Computed values

Calculations on a surface Hf atom (bonded to 6 O, and to Cl of the adsorbate; 1.9 Å below the adsorbate-free surface's top heavy atom; one of 2 alike) beside reacted PCl3 (split into Cl2P (on Hf and O) and Cl (on Hf)) on hydroxylated m-HfO$_{2}$($\bar{1}$11) slab with 2.3 singly coordinated and 2.3 bridge-bonded OH groups per nm² of surface (coverage 0.76 per nm²) with PBEsol ΔSCF on r2SCAN+rVV10 geometries (remark: its lab check passed, but had no case like this; its calibration, in a metal, may not carry over; other products may be lower; less sure for a transition metal in a compound) yield a Hf 4f7/2 core-level binding energy (CLBE, from the surface's pre-adsorption vacuum level, aligned to one measured peak) of 20.99 eV.